DFT results

crystal  symmetry  theory  result
kagome-staircase nickel orthovanadate(131) surface  -  r2SCAN+U  specific surface energy 1.12 J/m^2
orthorhombic Bi$_2$TeS$_2$  Pnma  r2SCAN+rVV10  volume 29.9 A^3/atom